Computed values

Calculations on rhombohedral Ni5O8 (space group R-3m, No. 166) with r2SCAN+U+rVV10 yield a ΔHf of -0.88 eV/atom.